First-principles data

With LC-ωPBE-D3(BJ)/SMD//B3LYP-D4, we obtain for the reaction in water with HF and Si(OH)3(OGa(OH)2(H2O)) as reactants and SiF(OH)3 and Ga(OH)3(H2O) as products (pure water as a continuum only, non-dissociated solutes at 1 mol/L) (remark: checked against only a few measurements; the continuum hydrates HF too weakly) a Gibbs energy of reaction at 25 °C of -20.9 kJ/mol.
Calculations on the reaction H2O2 + Ga(OH)2(NH2)(H2O) → Ga(OH)2(ONH2)(H2O) + H2O in aqueous solution (pure water as a continuum only, non-dissociated solutes at 1 mol/L) with ωB97M-V/C-PCM//B3LYP-D4 (remark: checked against only a few measurements) yield a Gibbs energy of reaction at 25 °C of -82.7 kJ/mol.
With r2SCAN-D4/SMD//B3LYP-D4, we obtain for the reaction H2O + Si(SiH3)3(SiH2OH) → SiH2(OH)2 + SiH(SiH3)3 in aqueous solution (pure water as a continuum only, non-dissociated solutes at 1 mol/L) (remark: checked against only a few measurements) a Gibbs energy of reaction at 25 °C of -97.7 kJ/mol.
Calculations on the reaction H2O2 + Ge(OH)(SiH3)3 → H2O + Ge(OH)(SiH3)2(OSiH3) in aqueous solution (pure water as a continuum only, non-dissociated solutes at 1 mol/L) with PBE0-D3(BJ)/SMD//B3LYP-D4 (remark: checked against only a few measurements) yield a Gibbs energy of reaction at 25 °C of -417.7 kJ/mol.